{"formula": "Ag3AsSe4", "sg": "No. 31", "xc": "HSE06", "theoretical least direct gap [eV]": 0.97, "theoretical band gap with spin-orbit coupling [eV]": 0.92}
{"formula": "FeNiRuV", "sg": "No. 47", "xc": "r2SCAN", "electrons per atom (filled shells, Ru 4d)": 7.4, "band centre from the Fermi level (filled shells, Ru 4d) [eV]": -2.93}
{"formula": "C12H22O2", "sg": "No. 4", "xc": "r2SCAN+rVV10", "energy above hull [meV/atom]": 105, "cohesive energy [eV/atom]": 4.39, "density [g/cm³]": 1.17}
{"formula": "KSnCl3 (potassium tin trichloride)", "sg": "No. 161", "xc": "r2SCAN+rVV10", "field gradient Vzz (K) [×10²¹ V/m²]": 1.18, "field gradient's asymmetry (K)": 0.00, "quadrupole coupling size (K) [MHz]": 1.72, "highest NQR line (K) [MHz]": 0.861, "field gradient Vzz (Sn) [×10²¹ V/m²]": -12.7, "field gradient's asymmetry (Sn)": 0.00}
{"formula": "Li4Co3MnO8", "sg": "P-1", "xc": "r2SCAN+U shifted to the HSE06 gap", "refractive index at 589 nm (nearly perpendicular to the ab plane)": 2.10, "refractive index at 589 nm (at 36° from b)": 2.30, "refractive index at 589 nm (at 38° from a)": 2.34}
{"formula": "AgVICl6", "sg": "P1", "xc": "r2SCAN+rVV10", "formation energy [eV per atom]": -1.0}
{"formula": "F8Na2NiPd", "sg": "No. 65", "xc": "r2SCAN+U", "energy above hull [meV/atom]": 76, "density [g/cm³]": 3.83}
{"formula": "K2Ca3Cl8", "sg": "C2/m", "xc": "r2SCAN+rVV10 shifted to the HSE06 gap", "onset of direct absorption at 1 per μm [eV]": 7.01, "theoretical onset above band gap [eV]": 0.16, "onset of direct absorption at 10 per μm [eV]": 7.48, "direct absorption at 589 nm [per μm]": 0.00, "efficiency of an ideal solar cell 0.5 μm thick by direct absorption [%]": 0.0}
{"formula": "Ag3Ca4Ga", "sg": "No. 25", "xc": "r2SCAN", "electrons per atom (filled shells, Ag 4d)": 9.9, "band centre from the Fermi level (filled shells, Ag 4d) [eV]": -5.12, "electrons per atom (filled shells, Ga 4s)": 1.7, "band centre from the Fermi level (filled shells, Ga 4s) [eV]": -5.90, "electrons per atom (filled shells, Ga 4p)": 3.2, "band centre from the Fermi level (filled shells, Ga 4p) [eV]": -1.43}
{"formula": "NaO4PSr", "sg": "No. 62", "xc": "r2SCAN", "mean Bader basin volume (Na) [Å³]": 9.3, "mean Bader basin volume (Sr) [Å³]": 15.9, "mean Bader basin volume (P) [Å³]": 2.8, "mean Bader basin volume (O) [Å³]": 16.2}
{"formula": "CsF6RbW", "sg": "No. 163", "xc": "r2SCAN+U", "sizes of spin moments (with spin-orbit coupling, W) [μB]": 0.92, "net spin moment (with spin-orbit coupling) [μB per formula unit]": 1.93}
{"formula": "Br2Cs2F4U", "sg": "No. 71", "xc": "r2SCAN+U shifted to the HSE06 gap", "onset of direct absorption at 1 per μm [eV]": 5.72, "theoretical onset above band gap [eV]": 1.99, "onset of direct absorption at 10 per μm [eV]": 5.96, "direct absorption at 589 nm [per μm]": 0.00, "efficiency of an ideal solar cell 0.5 μm thick by direct absorption [%]": 0.0}
{"formula": "PrAs (praseodymium monoarsenide)", "sg": "No. 123", "xc": "r2SCAN+rVV10", "colour CIELAB (L*)": 75, "colour CIELAB (a*)": -3, "colour CIELAB (b*)": 2, "colour CIELAB (C*)": 4}
{"formula": "InLiPdTh", "sg": "No. 216", "xc": "r2SCAN shifted to the HSE06 gap with spin–orbit coupling", "refractive index at long wavelengths": 5.72, "electronic permittivity": 32.7, "refractive index at 589 nm": 3.41, "onset of direct absorption at 1 per μm [eV]": 0.34, "theoretical onset above band gap [eV]": 0.11, "onset of direct absorption at 10 per μm [eV]": 0.89}
{"formula": "Rb3K2OsO6", "sg": "C2/m", "xc": "r2SCAN shifted to the HSE06 gap", "refractive index at 589 nm (at 36° from a)": 1.39, "refractive index at 589 nm (at 46° from b)": 1.75, "refractive index at 589 nm (at 54° from a)": 1.88}
{"formula": "HfMgPt6", "sg": "No. 123", "xc": "r2SCAN", "volume [Å³ per atom]": 16}